{"formula": "C6H4BrNO", "sg": "P2_1, No. 4", "case": "at a pressure of 4 GPa", "xc": "B3LYP", "calculated minimum direct band gap [eV]": 2.817}
{"formula": "In7PAs4Sb2", "sg": "R3m, No. 160", "xc": "BEEF-vdW", "G_Hill [GPa]": 21.75, "Young's modulus (Voigt–Reuss–Hill average) [GPa]": 55.69, "elastic stiffness coefficient c11 [GPa]": 74.44, "elastic stiffness coefficient c12 [GPa]": 28.03, "elastic stiffness coefficient c13 [GPa]": 23.09, "elastic stiffness coefficient c33 [GPa]": 82.47}
{"formula": "CrBiTe2 (chromium bismuth telluride)", "sg": "R-3m, No. 166", "case": "at a pressure of 1.5 GPa", "xc": "DFT (PBEsol)", "lattice parameter along the a axis [Å]": 3.684, "c-axis length [Å]": 27.78, "density [g/cm³]": 7.876, "mean nearest-neighbour (NN) spacing [Å]": 2.744, "shortest Bi nearest-neighbour distance [Å]": 3.080, "distance from Bi to its farthest first-shell neighbor [Å]": 3.080}
{"formula": "MgBi2O4", "sg": "C2/m", "case": "at 6 GPa", "xc": "r2SCAN0+SOC", "calculated minimum direct band gap [eV]": 4.298}